Calculated properties

With DD-PBE0 on HSE06 geometries, we obtain for aluminum on the silicon site in beta-Si$_{3}$N$_{4}$ (P6$_{3}$/m, #176) (charge 0, spin 1/2, about Cs symmetry, nucleus: Si with 4 N at 1.69 to 1.76 Å, 3.45 Å from the atom with the most spin, mean of 2 alike) a ∫(ρ↑ − ρ↓) dV over the atom's Voronoi cell of 0.000 electrons. With harmonic transition-state theory on r²SCAN+rVV10//rev-vdW-DF2, we obtain for the reaction HCOOH* + F* → HCOO* + HF* on Mo(111) (remark: the same calculation in rev-vdW-DF2 missed its lab check on barriers) a 200 °C forward rate constant per site at unit coverages, log10(k/s⁻¹) of 7.9, a 300 °C forward rate constant per site at unit coverages, log10(k/s⁻¹) of 8.6, a 400 °C forward rate constant per site at unit coverages, log10(k/s⁻¹) of 9.1 and a log10 of the reverse reaction rate per site in s⁻¹ at unit coverages and 300 °C of 11.3. Calculations on the reaction SiH2Br* → SiH2* + Br* on C54-TiSi2(131) with non-spin-polarized r²SCAN+rVV10//rev-vdW-DF2 in VASP (remark: the same calculation in rev-vdW-DF2 missed its lab check; these minima needn't be the lowest) yield a forward reaction barrier relative to the local minimum directly before the TS of 0.026 eV and an E$_{a}$,rev from the local minimum directly following the TS of 0.499 eV. Calculations on zinc on the beryllium site in wurtzite BeO (P6$_{3}$mc, #186) (electrically neutral, 1x10^20 defects/cc) with HSE06 (partly with r²SCAN force constants) + T-matrix and Boltzmann transport (remark: the same calculation in r2SCAN missed its lab check) yield a mean inverse phonon lifetime at 3 THz from defect-induced force-constant changes alone of 0.36 ns⁻¹, a mean inverse phonon lifetime at 4 THz from defect-induced force-constant changes alone of 1.3 ns⁻¹, a mean inverse phonon lifetime at 6 THz from defect-induced force-constant changes alone of 11 ns⁻¹, a mean inverse phonon lifetime at 8 THz from defect-induced force-constant changes alone of 83 ns⁻¹, a mean inverse phonon lifetime at 12 THz from defect-induced force-constant changes alone of 71 ns⁻¹ and a mean inverse phonon lifetime at 16 THz from defect-induced force-constant changes alone of 45 ns⁻¹. Calculations on the gas-phase reaction WF5(OMe) → WF5 + OMe with a collision-limit estimate on r²SCAN-D4//PBE0-D3(BJ) (remark: not checked against measurements) yield an upper-bound log10 k(p→∞) at 200 °C, with k in s⁻¹ of -23.8, an upper-bound log10 k(p→∞) at 300 °C, with k in s⁻¹ of -16.2 and an upper-bound log10 k(p→∞) at 400 °C, with k in s⁻¹ of -10.9. With r²SCAN, we obtain for an In atom (bonded to 6 O; 2.79 Å from the defect) at interstitial H (charge -1; as a hydroxyl; nearest metals Ga at 2.5 Å, Ga at 2.7 Å, In at 2.8 Å, Ga at 3.2 Å and Zn at 3.2 Å) in a-InGaZnO$_{4}$ (remark: such values missed their lab check, which had only other elements; a learned potential made the glass; it may ionize in a larger cell; metals trap two of the electrons, and in HSE06 such forms are almost never as stable as charge +1; includes a lasting rearrangement of the glass) a quadrupole coupling constant C_Q of ¹¹⁵In of -189 MHz and an asymmetry η$_{Q}$ of the quadrupole coupling tensor of 0.87. Calculations on an O atom (bonded to H and C, and to Ir of the surface; donating an H bond to O) of intact adsorbed acetylacetone (enol) on bare Ir(111) (coverage 0.98 per nm²) with RPBE ΔSCF on r²SCAN+rVV10 geometries (remark: its lab check passed, but had no case like this) yield an O 1s core-level binding energy (CLBE, Fermi-level reference, aligned to one measured peak) of 532.08 eV. Calculations on the gas-phase reaction SiCl3(CH2CH2CH3) + Si(O)(OSiH3)3 → SiCl3(CH2CH2CH2) + Si(OH)(OSiH3)3 (second reactant: a molecular model of a non-bridging oxygen, which is an Si-O radical; surface modeled: silica) with PW6B95-D3(BJ)//ωB97X-D3(BJ) (remark: not checked against measurements) yield an enthalpy barrier at 298 K with respect to the free reactants on the doublet potential energy surface of -34.0 kJ/mol.